Simulation summary

With RPBE//rev-vdW-DF2, we obtain for Mo(CH3C(CH2)(CH3)N) adsorbed on Si-terminated hexagonal MoSi2(10-11) (remark: the same calculation in rev-vdW-DF2 missed its lab check) a formation energy (against Mo(s), CH4(g), NH3(g) and H2(g)) of 4.19 eV.

Calculations on thermal ALD of Al3Ti on Al-terminated Al3Ti(110) from Ti(CH3)2Cp2, then Al(CH3)3 (doses: 10 Pa for 2 s then 100 Pa for 10 s, with 5 s purges) with a mean-field microkinetic model on r²SCAN+rVV10//rev-vdW-DF2 (worse than guessing on published processes) (remark: this model missed its lab check; the model has no sink for the precursor's carbon, so any that stays limits growth; saturation is unsure, as dense layers rebuild the surface; no growth of Al3Ti, with solid TiC favoured; that may be false, as this functional puts deposition too far uphill) yield a net Al growth per cycle (100 °C) of 0.00 atoms/nm² and a net Ti growth per cycle (100 °C) of 0.00 atoms/nm².

Calculations on the gas-phase reaction Sn(nBu)Cl3 → SnHCl3 + C4H8 (C4H8: 1-butene) with transition-state theory on CCSD(T)//PBE0-D3(BJ) (remark: not checked against measurements) yield a log10 of the high-pressure rate constant in s⁻¹ (200 °C) of -19.4, a log10 of the high-pressure rate constant in s⁻¹ (300 °C) of -13.7 and a log10 of the high-pressure rate constant in s⁻¹ (400 °C) of -9.6.

Calculations on the gas-phase reaction HfCpCl3 + SiH(NH2)3 → HfHCpCl2 + SiCl(NH2)3 (second reactant: a molecular model of a hydride on nitride; surface modeled: silicon nitride) with PBE0-D3(BJ)//ωB97X-D3(BJ) (remark: not checked against measurements) yield a reaction enthalpy at 298 K of 74.4 kJ/mol.

With optB86b-vdW on r²SCAN geometries, we obtain for an Ag(Al) center in NiAl intermetallic (Pm-3m) (remark: not checked against measurements) a solution energy (against bulk Ag and bulk Al) of 1.70 eV.

Calculations on an H atom (of a hydroxyl; nearest O at 1.017 and 1.56 Å; its O has Ga at 1.89 Å (which has 4 O), Zn at 2.00 Å (4 O), In at 2.48 Å (6 O)) at interstitial H (charge +1; as a hydroxyl; nearest metals Zn at 2.4 Å, In at 2.6 Å, Ga at 2.6 Å, In at 2.8 Å and In at 2.9 Å) in InGaZnO4 quenched into the amorphous state at 270 K ps⁻¹ with HSE06 on r²SCAN geometries (remark: such values missed their lab check, which had only other elements; a learned potential made the glass) yield a quadrupole coupling C_Q of ²H of 0.156 MHz and a field-gradient asymmetry η of 0.04.

With r²SCAN+rVV10, we obtain for cerium-doped ZrO2 in the polar Pca2_1 phase, Ce on 18.8% of cation sites (at zero stress, one Zr26Ce6O64 SQS realization, spatially uniform switching, roles of polar and spacer layers exchanged) (remark: not checked against measurements) a switching barrier of 13.7 meV per formula unit, an energy of the reversed state relative to the start, with the dopants left in place of 1.9 meV per formula unit and a spontaneous polarization (half the charge switched along c) of 43.5 μC/cm².

Calculations on randomly distributed P_Si substitutional defects in titanium silicide (TiSi2) (Fddd) (c = 6.2/100 per lattice site, or 9% relative to Si sites only) with DFT-PBEsol yield a root-mean-square displacement of the atoms from their lattice sites of 0.04 Å and a largest principal strain against the perfect crystal at equal volume (in any cell, uncertain by up to 2 points) of 0.2 %.

Calculations on the gas-phase reaction BCl2(NiPr2) → BHCl2 + iPrN=CMe2 with ωB97M(2)//PBE0-D3(BJ) (remark: not checked against measurements) yield a reaction enthalpy at 298 K of 195.1 kJ/mol.

With r²SCAN+rVV10, we obtain for a top Al atom (originally bonded to 3 O and 3 F) carrying 3 CH3 (the surface has 3 F fewer) on F-terminated α-Al2O3(0001) (15.3 F/nm²) (A = 1.37 nm² per surface cell) a Bader charge of the Al atom of 2.39 e, a total Bader charge of the ligands of -2.31 e, an outward displacement of the Al atom of 2.70 Å, a length of the Al atom's shortest bond to the surface of 2.15 Å and a number of the Al atom's remaining bonds to the surface of 1.

Calculations on an O atom (bonded to 3 In and 1 Zn; 2.62 Å from the defect) at an O vacancy (charge 0; the missing O was bonded to 2 In, 1 Ga and 1 Zn; nearest metals Ga at 1.7 Å, Zn at 1.7 Å, In at 2.5 Å, In at 3.0 Å and Ga at 3.5 Å) in amorphous In-Ga-Zn oxide (In:Ga:Zn = 5:1:3) with DFT-r2SCAN (remark: such values missed their lab check; a learned potential made the glass; the sign means little, as η is near 1) yield a quadrupole coupling C_Q of ¹⁷O of -2.10 MHz and a field-gradient asymmetry η of 0.94.

With DFT-r2SCAN, we obtain for wurtzite GaN with Sc on 8.33% of the cation sites ((0001) film at -1% biaxial strain, one quasi-random Ga44Sc4N48 cell, uniform polarization reversal through the layered hexagonal structure) (remark: not checked against measurements) a switching barrier of 557.5 meV per formula unit and an energy of the reversed state relative to the start, with the dopants left in place of 0.0 meV per formula unit.